Simulation summary

compound  system  theory  remark  effective coordination number of Ag  mean bond length of Ag [Å]  effective coordination number of Hf  mean bond length of Hf [Å]  effective coordination number of O  mean bond length of O [Å]
Ag-doped tetragonal (P42/nmc) HfO2 with Ag on 6.25% of cation sites and compensating vacancies on 4.69% of O sites  stress-free, one quasi-random Hf30Ag2O61 cell  r2SCAN+rVV10  the tetragonal cell is distorted, and is tetragonal only on average  6.4  2.478  6.6  2.128  3.4  2.137